Si_C near the SiO₂/4H-SiC polar-face interfaces (model 3), 0.7 Å into the 4H-SiC from interface 1, the Si face, (0001), of 4H-SiC against SiO2, at a site bonded to 4 Si by HSE06 hybrid DFT (remark: one site in one model; this method missed its lab check) -> E_t − E_v (+2/0), 4H-SiC 0.04 eV, +2/0 transition level below the CBM of 4H-SiC 3.09 eV, E(+2/0) − E_V, with E_V of amorphous SiO₂ 2.56 eV, (+2/0) charge transition level below the CBM of amorphous SiO₂ 4.91 eV